Simulation summary

L10 TaIr(111) was studied in DFT (PBE), where its E$_{surf}$ equals 2.81 J m⁻².